Simulation summary

According to DFT-r2SCAN, Al3CoMg (Pnma) has a wavelength (dip in reflectance) of 530 nm and a reflectance (dip in reflectance) of 57 %.

According to DFT-r2SCAN, NiLaGe2 (Cmmm) has a wavelength (dip in reflectance) of 430 nm and a reflectance (dip in reflectance) of 39 %.

According to DFT-r2SCAN, Zr3Hf4 (P6_3/m) has a wavelength (dip in reflectance) of 690 nm and a reflectance (dip in reflectance) of 57 %.

According to DFT-r2SCAN, Ti2TaNb (Cmcm) has a wavelength (dip in reflectance) of 450 nm and a reflectance (dip in reflectance) of 47 %.

At the DFT-r2SCAN level, Zr4SiC2P (P-6m2) shows a wavelength (dip in reflectance) of 420 nm and a reflectance (dip in reflectance) of 42 %.

According to DFT-r2SCAN, Ni2ScSi2 (I4/mmm) has a wavelength (dip in reflectance) of 470 nm and a reflectance (dip in reflectance) of 39 %.

According to DFT-r2SCAN, Ga2RuMg6 (P-62m) has a wavelength (dip in reflectance) of 470 nm and a reflectance (dip in reflectance) of 63 %.

At the DFT-r2SCAN level, Y5GeSe4 (Immm) shows a wavelength (dip in reflectance) of 650 nm and a reflectance (dip in reflectance) of 22 %.

At the DFT-r2SCAN level, Ag2RhMg6 (P-3m1) shows a wavelength (dip in reflectance) of 740 nm and a reflectance (dip in reflectance) of 63 %.

According to DFT-r2SCAN, ZnNiSm (P-62m) has a wavelength (dip in reflectance) of 580 nm and a reflectance (dip in reflectance) of 54 %.

According to DFT-r2SCAN, Al7Pd4Ba3 (C2/m) has a wavelength (dip in reflectance) of 470 nm and a reflectance (dip in reflectance) of 40 %.

At the DFT-r2SCAN level, Zr3Pd2Zn (P4/mmm) shows a wavelength (dip in reflectance) of 400 nm and a reflectance (dip in reflectance) of 32 %.